First-principles data

[vdW-DF2] Ru₈Ir (space group C2/m): density of states within about 0.4 eV of the Fermi level = 1.071 states/eV per atom
[DFT-HSE06] AgRhMg₅ (space group P4/mmm), neutral rhodium vacancy defect (Vac_Rh), supercell of 28 atoms: density of states within about 0.4 eV of the Fermi level = 0.367 states/eV per atom